Simulation summary

At the TM level, 2H-strontium nickelate shows an electron effective mass m* of 1.28 m_e.

According to PBEsol, InGaAlP3 (space group Cmc21) has an electron effective mass m* of 0.20 m_e.

At the HLE17 level, Rb3RhCl5F (space group Cm) (remark: doubtful) shows an electron effective mass m* of 3.38 m_e.

According to r2SCAN, Ag3Al2O6Sc (space group C2/m) has an electron effective mass m* of 0.52 m_e.